Crystal, Case, Theory, Remark, Result
CHCN on the mixed hafnium/nitrogen-terminated HfN (100) surface, -, optB88-vdW//rev-vdW-DF2, the same calculation in rev-vdW-DF2 missed its lab check; the program warned about an electronic state, "formation energy E_f with respect to gaseous CH4, NH3 and H2 1.88 eV"
oxygen vacancy (V_O) close to the interface between amorphous HfO2 and amorphous InGaZnO4, "z = 6.5 Å into a-InGaZnO4 (z = 0 at interface 2), bonding neighbors: 1 Ga, 1 In, 1 Zn, E_F = 0 at the a-InGaZnO4 VBM, O2 molecules as chemical potential reference", HSE06, one site in one model; not checked against measurements, "formation energy, charge state +1 2.38 eV; formation energy, charge state 0 3.99 eV"